Computed values

## CdSnP2 in Pmc21
DFT (LDA) results
formation energy from the elements: -0.07 eV atom⁻¹
lab value: CdSnP2 (I-42d): formation enthalpy = -89.8 kJ/mol

## phospham in R3, rhombohedral
r2SCAN+rVV10 results
formation energy from the elements: -0.51 eV atom⁻¹

## Mo2WTe6 in R3m, rhombohedral
optB88-vdW results
formation energy from the elements: -0.17 eV atom⁻¹

## NaAgI2 in P3m1
DFT-r2SCAN results
formation energy from the elements: -0.86 eV atom⁻¹

## Zn2Li9Si4 in R3m, rhombohedral
r2SCAN+rVV10 results
formation energy from the elements: -0.27 eV atom⁻¹

## La2CCl2 in R-3m, rhombohedral
r2SCAN+D4 results
formation energy from the elements: -1.68 eV atom⁻¹

## PbBr6 in I4/mmm, tetragonal
DFT-r2SCAN results
formation energy from the elements: -0.38 eV atom⁻¹

## AlLiNa2F6 in P-1, triclinic
r2SCAN+rVV10 results
formation energy from the elements: -3.43 eV atom⁻¹

## ZrSiTe in P-6m2
r2SCAN+rVV10 results
formation energy from the elements: -0.74 eV atom⁻¹

## Al2ScC2 in P-3m1, trigonal
DFT-r2SCAN results
formation energy from the elements: -0.42 eV atom⁻¹

## LaCuZnAsP in P3m1
DFT-r2SCAN results
formation energy from the elements: -0.89 eV atom⁻¹

## RbTeO2F in Cm, monoclinic
DFT-r2SCAN results
formation energy from the elements: -1.72 eV atom⁻¹

## BiIn3Li in P4mm, tetragonal
r2SCAN+rVV10 results
formation energy from the elements: -0.15 eV atom⁻¹

## Zn4P5I in I-4
DFT-r2SCAN results
formation energy from the elements: -0.33 eV atom⁻¹

## BaAg2MgV2O8 in P-3
DFT-r2SCAN results
formation energy from the elements: -2.35 eV atom⁻¹

## FeKSeS in C2, monoclinic
DFT-r2SCAN results
formation energy from the elements: -0.98 eV atom⁻¹

## antifluorite Li2Te in Fm-3m
r2SCAN+rVV10 results
formation energy from the elements: -1.18 eV atom⁻¹
lab value: formation enthalpy = -85 kcal/mol (298 K)

## Zn3Hg in P-6m2, hexagonal
DFT-r2SCAN results
formation energy from the elements: 0.16 eV atom⁻¹

## Cs2Se3 in Imm2
r2SCAN+rVV10 results
formation energy from the elements: -0.98 eV atom⁻¹

## Mg4Te3S in Pmm2, orthorhombic
r2SCAN+rVV10 results
formation energy from the elements: -1.15 eV atom⁻¹

## ZrPd5 in Cmmm
DFT-r2SCAN results
formation energy from the elements: -0.62 eV atom⁻¹

## NbCu2KS4 in P2, monoclinic
r2SCAN+rVV10 results
formation energy from the elements: -0.96 eV atom⁻¹

## GaAcO3 in Cmcm, orthorhombic
DFT-HSE06 results
formation energy from the elements: -2.72 eV atom⁻¹

## platinum monoboride in P-3m1, trigonal
DFT-r2SCAN results
formation energy from the elements: 0.27 eV atom⁻¹